ωB97M-V/C-PCM//B3LYP-D4 run on H2O2-mediated cleavage of the Zr–N bond in aqueous solution (O–O bond preserved, oxidised zirconium nitride surface modelled as a Zr(OH)3-NHZr(OH)3 cluster), 3 added explicit waters, c(etchant) = 1 mol/L, via initial addition of the new group to the metal (remark: this method missed its lab check; the metal has fewer neighbors than in many solids, so may react far more easily than its film; the metal may hold too few waters; ωB97M-V's barriers on metals are below measured ones; forms with a further bridge, which can be much lower, were left out) finished: per-bond log10 TST rate (rate in s⁻¹) for 1 M etchant at T = 25 °C = 1.0
DD-r²SCAN run on diamond-cubic Ge [Fd-3m], nearest-neighbor Va_Ge–H_i pair, ground-state configuration in each charge state finished: V_rel (q = -2, E_F = VBM) = -9.1 Å3, relaxation volume in charge state -2 with the Fermi level at the conduction band minimum = -24.6 Å3, min. slope of formation energy vs. (001) biaxial tensile strain across orientational variants of the defect, q = -2, E_F = VBM = 33 meV/%, biaxial strain coefficient of the defect formation energy ((001) plane, tensile positive), highest value over all orientations, charge state -2, Fermi energy at the valence-band edge = 98 meV/%, minimum ∂E_form/∂ε over orientations, uniaxial tension along [110] with lateral relaxation, charge state -2, Fermi level at E_v = 1 meV/%, maximum strain derivative of the defect formation energy over orientations, uniaxial tension along [110], charge state -2, Fermi level at the VBM = 95 meV/%
DFT (r2SCAN) run on HfO4Zr [Pc], nearest-neighbor N_O–N_O pair, polar orthorhombic phase, Hf and Zr in alternate (001) planes, charge +3, at a 3-fold site of O and a 4-fold site of O, C1 symmetry, atom: one of the defect's two N, with 1 N, 2 Hf and 1 Zr as neighbours finished: Einstein frequency along the stiffest axis (all other atoms fixed) = 1402 1/cm, second-highest vibrational wavenumber from the single-atom partial Hessian (all other atoms frozen) = 321 1/cm, Einstein-oscillator wavenumber ν̃_E for one atom vibrating along its axis of smallest force constant in an otherwise rigid lattice = 270 1/cm
r²SCAN+rVV10//rev-vdW-DF2 run on reaction W(C6H6)* + O* → W(cyclo[CCHCHCHCHCH])* + OH* on W(110) (remark: the same calculation in rev-vdW-DF2 missed its lab check; an adsorbate's ring lies on the surface, and has nearly left its metal; the barrier may be far too high, as the path may not begin at the reactant's lowest pose) finished: activation barrier with respect to the separately adsorbed reactants = 2.16 eV
PBEsol on r²SCAN geometries run on AlMo3 [Pm-3n], In diffusion via vacancies, Mo-site substitutional–vacancy pair, vacancy also on the Mo site (remark: the same calculation in r2SCAN missed its lab check; an upper bound) finished: E_a for diffusion at constant c_v = 2.46 eV
DFT (r2SCAN) run on amorphous In-Ga-Zn-O (In:Ga:Zn = 1:1:2), O atom (bonded to 2 Ga and 1 Zn; 3.02 Å from the defect) at an O vacancy holding one H (charge +1; as H on metal; the missing O was bonded to 2 Ga and 1 Zn; nearest metals Ga at 1.8 Å, Zn at 2.2 Å, Ga at 2.9 Å, Zn at 3.1 Å and Zn at 3.2 Å) (remark: such values missed their lab check; a learned potential made the glass; includes a lasting rearrangement of the glass) finished: ¹⁷O QCC (C_Q) = 3.79 MHz, asymmetry η_Q of the quadrupole coupling tensor = 0.34
LAK on r²SCAN geometries run on amorphous In-Ga-O with In:Ga = 1:5, O atom (bonded to 2 In and 1 Ga; 2.58 Å from the defect) at an O vacancy (charge 0; the missing O was bonded to 3 Ga; nearest metals Ga at 1.5 Å, Ga at 1.8 Å, Ga at 2.4 Å, Ga at 2.9 Å and In at 3.6 Å) (remark: such values missed their lab check; a learned potential made the glass) finished: ¹⁷O QCC (C_Q) = 3.88 MHz
LC-ωPBE-D3(BJ)/SMD//B3LYP-D4 with no outer waters run on [Si(C3H2O4)(OH)4]²⁻(aq) + C3H4O4(aq) ⇌ [Si(C3H2O4)2(OH)2]²⁻(aq) + 2 H2O, ligand, in any protonation state: malonate (remark: not checked against measurements, and ωB97M-V/SMD's mean absolute error on binding constants is 9.3 log units) finished: log10 equilibrium constant (25 °C) = 8.0
DFT (r2SCAN) run on Ge dangling bond backed by two Si and one Ge near the interface of SiO2 on relaxed Si0.5Ge0.5(001), 0.9 Å into the Si0.5Ge0.5 from interface 1, total charge 0, reaction: Ge-H + HF → Ge-F + H2 (remark: one path at one site in one model; only H's modes are counted; not checked against measurements) finished: change in forward barrier height due to zero-point energy, for hydrogen = -0.147 eV, ZPE correction to E_a,fwd with D in place of H = -0.104 eV, change in reverse barrier height due to zero-point energy, H case = -0.070 eV, zero-point shift of the backward barrier, ²H = -0.049 eV, ΔZPE of reaction for H = -0.078 eV, ZPE(final state) − ZPE(initial state), D isotope = -0.055 eV
rev-vdW-DF2 run on reaction Rh(acac)(cod)* + O* → Rh(cyclo[CH2CH2CHCHCH2CHCHCH])(acac)* + OH* on Rh(111) precovered with 5.1 O per nm², 1.57 nm² cell, acac: acetylacetonate, cod: 1,5-cyclooctadiene (remark: this method missed its lab check on clean surfaces' barriers; the clean surface's cell may differ in width; it binds differently on the clean surface) finished: E_TS(covered) − E_TS(clean), both relative to the gas phase = 0.91 eV
HSE06 ΔSCF on r²SCAN geometries run on amorphous Ga-Zn-O with Ga:Zn = 2:1, O atom (neighbours Ga at 1.85 Å (which has 4 O), Ga at 1.88 Å (5 O), Ga at 1.93 Å (4 O); 2.61 Å from the defect) at an O vacancy (charge 0; the missing O was bonded to 2 Ga and 1 Zn; nearest metals Ga at 1.4 Å, Zn at 1.7 Å, Ga at 1.8 Å, Zn at 3.3 Å and Ga at 3.5 Å) (remark: not checked against measurements; a learned potential made the glass) finished: O 1s core-level shift (CLS) from the mean O binding energy in the pristine film = 0.04 eV
r²SCAN+rVV10 run on polar Pca2_1 Hf0.5Zr0.5O2(111) slab between the (0001) faces of two ruthenium electrodes shorted together, 6 cation planes thick, ordered alloy, hcp Ru strained to fit the film, abrupt single-domain model, polarization counted from cubic fluorite, with Zn in place of all the outermost cations and 1 O removed for each outermost cation at its top interface, polarized away from the top interface, at the interface that the polarization points away from (remark: not checked against measurements; the film reconstructed here) finished: d_int (last cation plane of the film to first plane of the electrode) = 2.37 Å, Δz_buckling (first electrode layer) = 0.12 Å, net charge of the nearer electrode half by Bader partitioning, normalised to interface area = 1.39 e/nm²
PBEsol ΔSCF on r²SCAN+rVV10 geometries run on bare Pd(111), Ga atom (in C2H5Ga; bonded to C, and to 3 Pd of the surface) of reacted GaEt3 (split into C2H5Ga (on Pd) and 2 × C2H5 (on Pd)), coverage 0.95 per nm² (remark: its lab check passed, but had no case like this; its calibration, in a metal, may not carry over; other products may be lower) finished: Ga 2p3/2 binding energy (referenced to the Fermi level, calibrated to one measured line) = 1116.17 eV
HSE06 on r²SCAN geometries run on amorphous In-Ga-Zn-O (In:Ga:Zn = 1:2:1), Ga atom (with a share of the trapped electrons; neighbours O at 1.88, 1.89 and 1.93 Å; nearest metal Zn at 2.51 Å; 1.76 Å from the defect) at an O vacancy (charge 0; the missing O was bonded to 2 In and 1 Ga; nearest metals Zn at 1.5 Å, Ga at 1.8 Å, In at 2.2 Å, In at 2.4 Å and In at 3.7 Å) (remark: such values missed their lab check; a learned potential made the glass) finished: nuclear quadrupole coupling constant C_Q of ⁷¹Ga = 16.4 MHz, asymmetry η_Q of the quadrupole coupling tensor = 0.63
r²SCAN+rVV10//rev-vdW-DF2 run on reaction Al(Me-amd)(CH3)2* → Al(Me-amd)(CH3)* + CH3* on Al-terminated Ni2Al3(10-11), Me-amd: N,N'-dimethylacetamidinate (remark: the same calculation in rev-vdW-DF2 missed its lab check) finished: activation energy from the adsorbed reactant = 0.52 eV, apparent activation energy relative to the gas-phase reactant = -1.90 eV
rev-vdW-DF2 run on hydroxylated hexagonal La2O3(0001) surface with 10.0 OH/nm², band of the antisymmetric La-O stretch of O bonded to Hf and three La (mixed with the Hf-O stretch of OH bonded to Hf and two La; skeletal bend at La bonded to eight O; one mode per cell) at the reacting site before the step O-HfCl3* + H2O → O-HfCl2(OH)* + HCl (earlier: HfCl4 binds at O-H and loses Cl as HCl), 1.2 nm² surface cell (remark: one of several forms of this termination) finished: mean bond distance of the stretching bonds = 2.488 Å